First-principles data

According to HSE, LaAuGa<sub>6</sub> (space group P4/mmm) (under biaxial strain of -2% in the (100) plane) (remark: without LO-TO splitting) has a highest Γ-point phonon frequency of 268 1/cm.

According to r²SCAN, TiRuRhAl (space group P4mm) (remark: without LO-TO splitting) has a highest Γ-point phonon frequency of 405 1/cm.